Simulation summary

r²SCAN on r²SCAN+rVV10 geometries gives an F atom (bonded to S; F-S 1.57 Å; one of 2 alike) of intact adsorbed SF4 on amorphous HfO2 with 6.7 OH per nm² (coverage 0.84 per nm²) (remark: one small patch, and a learned potential made the glass) a ground-state QTAIM charge of F of -0.66 e and a difference between the highest and lowest initial-state F 1s shifts of like atoms of 0.21 eV.
ωB97M-V//ωB97X-D3(BJ) predicts that the gas-phase formation of AlH(CH$_{3}$)Cl and Ti(CH$_{3}$)Cl$_{3}$ from AlH(CH$_{3}$)$_{2}$ and TiCl$_{4}$ via ligand exchange (remark: not checked against measurements; DFT didn't confirm the whole path; the saddle lies below the separated products; a lower saddle may exist; part of the path wasn't followed, so the barrier may be higher) has an enthalpy of the singlet transition state relative to the separated reactants at 298 K of -23.2 kJ/mol.
G0W0@ωB97X-D3(BJ)//ωB97X-D3(BJ) predicts that gaseous TiCp(NMe2) (name: (cyclopentadienyl)(dimethylamido)titanium) (remark: not checked against measurements) has a binding energy of occupied level 7, counted from the highest, with levels of like energy grouped of 12.9 eV, a binding energy of occupied level 8, counted from the highest, with levels of like energy grouped of 13.2 eV, a binding energy of occupied level 9, counted from the highest, with levels of like energy grouped of 13.5 eV, a binding energy of occupied level 10, counted from the highest, with levels of like energy grouped of 13.6 eV, a binding energy of occupied level 11, counted from the highest, with levels of like energy grouped of 14.8 eV and a binding energy of occupied level 12, counted from the highest, with levels of like energy grouped of 15.2 eV.
HSE06 on r²SCAN geometries predicts that a Zn atom (neighbours O at 1.93, 1.96 and 2.07 Å; nearest metal Zn at 3.00 Å; 1.74 Å from the defect) at an O vacancy with one H 2.9 Å away (charge 0; as H on metal; the missing O was bonded to 1 Ga and 3 Zn; the metals nearest to the vacant site are Zn at 1.7 Å, Zn at 1.9 Å, Ga at 3.4 Å, Zn at 3.4 Å and Ga at 3.6 Å) in amorphous Ga-Zn oxide (Ga:Zn = 1:2) (remark: not checked against measurements; a learned potential made the glass; the isotropic part lacks core polarization; this form is never the stable one in HSE06) has an isotropic part of the ⁶⁷Zn hyperfine interaction of 300 MHz, a smallest-magnitude ⁶⁷Zn A-tensor principal component of 290 MHz, an intermediate-magnitude principal component of the zinc-67 hyperfine interaction of 293 MHz and a largest-magnitude principal value of the ⁶⁷Zn hyperfine tensor of 316 MHz.
r2SCAN predicts that an In atom (bonded to 6 O; 3.75 Å from the defect) at interstitial H (charge -1; as H on metal; nearest metals In at 1.9 Å, In at 2.7 Å, In at 2.9 Å, In at 3.1 Å and In at 3.2 Å) in non-crystalline In$_{2}$O$_{3}$ (remark: not checked against measurements; a learned potential made the glass; usually not the lowest form at this charge; without the cell's charged background, about 0.2 eV higher per unit of positive charge; with the core hole its sign may differ) has an In 1s XPS binding energy shift (initial-state approximation) referenced to the mean of all In sites in the defect-free film of -0.04 eV and an initial-state In 1s core-level binding energy shift relative to the same atom in the defect-free structure of -0.01 eV.
finite-field PBEsol gives those unreacted O-H bonds that were held in place (2 per cell) around the step O-H* + O-HfCl3* → (O)2HfCl2* + HCl (earlier: HfCl4 binds at O-H and loses Cl as HCl) on OH/H-terminated Si(100)-(2×1) (one of each per dimer, all OH on the same side of the dimer row) (1.2 nm² cell) (remark: not checked against measurements; each bond is taken as a local mode) a pre-reaction IR intensity summed over their stretching modes, with the field perpendicular to the surface of 33 km/mol.
r²SCAN with half a core hole predicts that an O atom (neighbours In at 2.07 Å (which has 5 O), In at 2.18 Å (6 O), In at 2.23 Å (5 O), In at 2.47 Å (6 O)) in a-In–Ga–Zn–O with cation ratio In:Ga:Zn = 5:1:3 (defect-free, quenched sample 6, 1 eV broadening, energy scale calibrated to ZnO's measured peak) (remark: not checked against measurements; a learned potential made the glass) has an O K-edge absorption cross section at the 1st of 5 peaks of 1.04 Mb, a maximum cross-section σ$_{max}$ of O K-edge absorption peak 2 of 5 of 0.81 Mb, a peak absorption cross section σ$_{peak}$ at the oxygen K edge (3rd peak out of 5) of 0.89 Mb, an oxygen K-edge X-ray absorption cross section at peak 4 of 5 of 0.41 Mb and an oxygen K-edge X-ray absorption cross section at peak 5 of 5 of 0.44 Mb.
HSE06 gives an O-vacancy defect close to the Al$_{2}$O$_{3}$-on-InP(001) interface (InP termination: In) (3.5 Å into the amorphous Al2O3 from interface 1, the upper cation-terminated (001) face of InP against Al2O3, at a site bonded to 3 Al) (remark: one site in one model) a total spin magnetisation in charge state 0 of 0.00 μ_B and a shortest Al···Al separation across the vacancy, charge state 0 of 2.77 Å.
r²SCAN+rVV10 gives HBr on a (2×2)-O overlayer at fcc hollows on Pt(111), θ_O = 1/4 ML (coverage 0.94 per nm², intact) (remark: at best metastable, as a reacted form is lower in r2SCAN+rVV10) a shortest bond from adsorbate Br to surface Pt of 2.69 Å, a shortest donor-H-to-acceptor distance in Br-H···O hydrogen bonds from the adsorbate of 2.04 Å and a largest-magnitude change in Br-H bond length on adsorption (signed) of 0.026 Å.
r2SCAN gives Ti grain-boundary diffusion in the Σ = 11 (332)[1-10] symmetric tilt GB of FCC Al (remark: this method missed its lab check; may depend on the cell's width) an activation energy in the easiest direction minus the bulk value of -0.62 eV and a ΔQ + E$_{seg}$ for the direction of lowest activation energy, with ΔQ = Q$_{gb}$ − Q$_{bulk}$ of -0.72 eV.
r²SCAN+rVV10 gives a short-circuited W(110)/Hf$_{0.5}$Zr$_{0.5}$O$_{2}$(001)/W(110) capacitor with a polar Pca2_1 film (8 cation planes thick, ordered alloy, bcc W strained to fit the film, abrupt single-domain model, polarization counted from cubic fluorite, with La in place of all the outermost cations and 1/2 O removed for each outermost cation at its top interface, polarized toward the top interface) (remark: not checked against measurements) a change in electron barrier height at the top interface relative to the stoichiometric interface of -0.49 eV.
rev-vdW-DF2 gives SiH$_{3}$N(CH$_{3}$)$_{2}$* on Ni/Si-terminated NiSi(111) bearing 1.3 pre-adsorbed N,N′-diisopropylacetamidinate (iPr-amd) ligands per nm² (1.54 nm² cell, iPr-amd: N,N'-diisopropylacetamidinate) (remark: this method missed its lab check on clean surfaces; an adsorbed state may be short-lived) an adsorbate binding energy (negative = attractive) of -0.62 eV.
transition-state theory with Eckart tunneling on ωB97M-V//ωB97X-D3(BJ) gives the gas-phase insertion Ti(N(CH3)2)2Cl2 + SiCl2 → Ti(N(CH3)2)2(SiCl3)Cl (remark: this method missed its lab check on rates; overstated, as the saddle lies below the reactants; may be far slower at low pressure) a log10(k$_{∞}$/cm³ molecule⁻¹ s⁻¹) at 100 °C of -11.5, a log10(k$_{∞}$/cm³ molecule⁻¹ s⁻¹) at 200 °C of -12.4, a log10(k$_{∞}$/cm³ molecule⁻¹ s⁻¹) at 300 °C of -13.0 and a log10(k$_{∞}$/cm³ molecule⁻¹ s⁻¹) at 400 °C of -13.4.
RPBE//rev-vdW-DF2 predicts that NH adsorbed on Al/Co-terminated CoAl(110) precovered with 6.6 AlCl per nm² (0.91 nm² cell) (remark: the same calculation in rev-vdW-DF2 missed its lab check on clean surfaces) has a formation energy (reference species: NH$_{3}$(g), H$_{2}$(g)) of 0.41 eV and a shift in adsorption energy vs. the clean surface (positive if weaker) of 0.38 eV.
HSE06 predicts that germanium substituting for boron (GeB) in cubic AsB (in its lowest form at each charge) (remark: not checked against measurements) has a defect relaxation volume in charge state +1 at E$_{F}$ = E$_{VBM}$ of 16.2 Å3, a relaxation volume in charge state +1 with the Fermi level at the conduction band minimum of 15.2 Å3, a slope of defect formation energy vs. (001) biaxial tensile strain, charge state +1, Fermi level at VBM of -224 meV/% and a strain derivative of the defect formation energy under uniaxial tension along [110], charge state +1, Fermi level at the VBM of -110 meV/%.
harmonic transition-state theory on r²SCAN+rVV10//rev-vdW-DF2 gives the reaction SiHCl$_{3}$* → SiHCl$_{2}$* + Cl* on Si-terminated CoSi$_{2}$(111) precovered with 6.3 CH$_{2}$CHCH$_{2}$ per nm² (1.12 nm² cell) (remark: the same calculation in rev-vdW-DF2 missed its lab check on clean surfaces' barriers; the surface itself rearranges; the layer rearranges into a higher form than its reference, and a lower one may exist; an adsorbed state may be short-lived; the search may have missed a lower arrangement of the layer; the barrier may be too low, as DFT didn't follow the whole path) a log10 of the reverse rate constant in s⁻¹ at 300 °C, per site at unit coverages of -7.3.